| compound | system | functional | remark | result |
|---|---|---|---|---|
| amorphous Ga-Zn oxide (Ga:Zn = 1:5) | O atom (bonded to 1 Ga and 2 Zn; to 1 Ga and 3 Zn without the defect; 1.77 Å from the defect) at an O vacancy (charge +2; the missing O was bonded to 1 Ga and 2 Zn; nearest metals Ga at 1.8 Å, Zn at 2.1 Å, Zn at 2.5 Å, Zn at 3.2 Å and Zn at 3.6 Å) | LAK on r2SCAN geometries | such values missed their lab check; a learned potential made the glass | quadrupole coupling C_Q of ¹⁷O 5.53 MHz |
| amorphous In-Zn-O with In:Zn = 1:1 | O atom (bonded to 2 In and 2 Zn; 3.27 Å from the defect) at an O vacancy holding one H (charge +1; as H on metal; the missing O was bonded to 1 In and 2 Zn; nearest metals Zn at 1.7 Å, Zn at 1.9 Å, In at 2.2 Å, Zn at 3.3 Å and Zn at 3.5 Å) | DFT (r2SCAN) | such values missed their lab check; a learned potential made the glass | quadrupole coupling C_Q of ¹⁷O -1.68 MHz; field-gradient asymmetry η 0.82 |
| amorphous In-Zn-O with In:Zn = 5:1 | O atom (bonded to 3 In; 2.98 Å from the defect) at interstitial H (charge -1; as H on metal; nearest metals In at 1.9 Å, In at 2.0 Å, In at 2.9 Å, Zn at 3.1 Å and Zn at 3.4 Å) | HSE06 on r2SCAN geometries | such values missed their lab check; a learned potential made the glass; usually not the lowest form at this charge | quadrupole coupling C_Q of ¹⁷O 5.62 MHz |
| amorphous In-Zn-O with In:Zn = 1:5 | O atom (bonded to 4 Zn; 3.34 Å from the defect) at an O vacancy (charge 0; the missing O was bonded to 2 In and 2 Zn; nearest metals In at 1.7 Å, Zn at 1.9 Å, Zn at 2.1 Å, In at 2.9 Å and Zn at 3.2 Å) | LAK on r2SCAN geometries | such values missed their lab check; a learned potential made the glass; it may ionize in a larger cell | quadrupole coupling C_Q of ¹⁷O -2.00 MHz |
| amorphous Ga-Zn-O with Ga:Zn = 1:2 | O atom (bonded to 1 Ga and 3 Zn; to 1 Ga and 2 Zn without the defect; 2.78 Å from the defect) at an O vacancy holding two H (charge 0; as two H on metals; the missing O was bonded to 1 Ga and 3 Zn; nearest metals Zn at 2.0 Å, Ga at 2.2 Å, Zn at 2.3 Å, Zn at 2.3 Å and Ga at 3.3 Å) | DFT (r2SCAN) | such values missed their lab check; a learned potential made the glass; the sign means little, as η is near 1 | quadrupole coupling C_Q of ¹⁷O -3.15 MHz; field-gradient asymmetry η 0.95 |
| amorphous In-Ga-O with In:Ga = 1:5 | O atom (bonded to 1 In and 2 Ga; 3.15 Å from the defect) at an O vacancy holding one H (charge +1; as H on metal; the missing O was bonded to 1 In and 2 Ga; nearest metals Ga at 1.9 Å, Ga at 2.1 Å, In at 2.2 Å, Ga at 3.6 Å and Ga at 3.6 Å) | HSE06 on r2SCAN geometries | such values missed their lab check; a learned potential made the glass; the sign means little, as η is near 1 | quadrupole coupling C_Q of ¹⁷O 5.68 MHz |
| amorphous In-Zn-O with In:Zn = 1:2 | O atom (bonded to 4 Zn at 1.92 to 2.20 Å), pristine, quenched model 3 | DFT (r2SCAN) | such values missed their lab check; a learned potential made the glass | quadrupole coupling C_Q of ¹⁷O 2.17 MHz; field-gradient asymmetry η 0.21 |
| amorphous In-Ga-O with In:Ga = 1:2 | O atom (bonded to 3 In and 1 Ga at 1.90 to 2.28 Å), pristine, quenched model 7 | HSE06 on r2SCAN geometries | such values missed their lab check; a learned potential made the glass | quadrupole coupling C_Q of ¹⁷O 2.16 MHz |